Au1 Sb1 Sr2 [Fm-3m] was studied in r2SCAN meta-GGA (remark: without LO-TO splitting), where its highest Γ-point phonon frequency equals 119 1/cm.